First-principles data

Crystal	Space group	Theory	Interband ε2 (3 eV)	Interband ε2 (5 eV)
AgCaGa	C2/m, No. 12	DFT-r2SCAN	7.3	4.7